{"compound": "cubic C", "space_group": "Fd-3m", "system": "selenium on a lattice site, lowest formation energy configuration for each q", "method": "HSE", "remark": "it may have changed its form", "transition level above the valence band top at +1% strain under uniaxial stress along [110] in the most favourable orientation (+2/+1) [eV]": 2.670}
{"compound": "3C-SiC", "space_group": "F-43m", "system": "Co on Si's site, in its lowest form at each charge", "method": "HSE", "remark": "it may have changed its form; not checked against measurements", "transition level above the valence band top at +1% strain under uniaxial stress along [110] in the most favourable orientation (+1/0) [eV]": 0.865}
{"compound": "diamond cubic Si", "space_group": "Fd-3m", "system": "Cu on Si's site, in its lowest form at each charge", "method": "HSE", "remark": "the spin is unsure; it may have changed its form", "transition level above the valence band top at +1% strain under uniaxial stress along [110] in the most favourable orientation (+1/0) [eV]": 0.100}